{"compound": "YAG (Y3Al5O12)", "space_group": "Ia-3d", "system": "interstitial P, with the pure elements as reservoirs", "method": "DFT-HSE06", "remark": "a lower state may be missing; an unsure finite-size correction; not checked against measurements", "formation energy E_f of the defect with charge +5 for a Fermi level at the top of the valence band [eV]": -9.78}
{"compound": "α-SnO", "space_group": "P4/nmm", "system": "Na on Sn's site", "method": "r2SCAN+rVV10", "Bader charge of the Na atom in charge state -1 [e]": 0.86}
{"compound": "gas-phase EI fragmentation TiHCl + e⁻ → [TiCl]⁺ + H + 2e⁻", "method": "PBE0-D3(BJ)//ωB97X-D3(BJ)", "remark": "not checked against measurements", "E_th (thermochemical, 0 K) [eV]": 9.70}
{"compound": "gaseous BH3", "system": "name: borane", "method": "ωB97X-D3(BJ)", "centre-to-ligand B–H distance [angstrom]": 1.194, "θ_H-B-H [deg]": 120}
{"compound": "vapor-phase elimination of atomic H from GeH2(NH3) to give GeH(NH3)", "method": "B2GP-PLYP-D3(BJ)//ωB97X-D3(BJ)", "remark": "not checked against measurements", "0 K bond dissociation energy [eV]": 2.94}
{"compound": "amorphous SiO2 with an orthorhombic HfO2(100) overlayer", "system": "mean line of the regular O atoms inside the amorphous SiO2 in a stack", "method": "PBEsol ΔSCF on HSE06 geometries", "remark": "one small model of the interface; includes this model's interface dipole", "O 1s binding energy shift with respect to the average peak position within the orthorhombic HfO2 [eV]": 1.77}
{"compound": "Al-site Mo at the [1-10] symmetric tilt Σ3 (111) grain boundary in CsCl-type RuAl", "system": "solute coverage of one atom per 0.62 nm²", "method": "DFT-r2SCAN", "remark": "not checked against measurements; the fracture surfaces are metastable", "Rice-Wang change in work of separation per solute atom, solute at its most stable site on either fracture surface (negative if embrittling) [eV]": -0.46, "change in work of separation per unit area (solute at its most stable site on either fracture surface) [J m-2]": -0.12, "FS segregation energy of the solute from a substitutional site in bulk RuAl, minimum-energy site on either fracture surface (negative = bound) [eV]": 0.06}
{"compound": "CH3N_ad → CH3_ad + N_ad on TaN(10-11) (ε phase, N termination)", "method": "r2SCAN+rVV10//rev-vdW-DF2", "remark": "the same calculation in rev-vdW-DF2 missed its lab check", "E_TS − E_IS, with the adsorbed reactant as initial state [eV]": 1.61}